DFT results

| formula | space group | method | best-to-worst-axis S²σ ratio at 600 K, at the electron concentration that maximises the best-axis S²σ | thermoelectric power factor (PF) anisotropy ratio, best/worst axis, with hole doping optimised for the best axis (T = 600 K) | Nv*K* (p = 10²¹ cm⁻³, T = 600 K) |
|---|---|---|---|---|---|
| cinnabar-type CdTe | - | Boltzmann transport at a constant relaxation time (r2SCAN's bands fitted to HSE06's, with spin-orbit coupling) | 1.1 | 3.0 | 0.9 |
| rock-salt CdS | Fm-3m, #225 | Boltzmann transport at a constant relaxation time (r2SCAN's bands fitted to HSE06's, with spin-orbit coupling) | 1.0 | 1.0 | 31.3 |
| Cd4ZnSe5 | R3m | Boltzmann transport at a constant relaxation time (r2SCAN's bands fitted to HSE06's, with spin-orbit coupling) | 1.0 | 2.0 | 1.3 |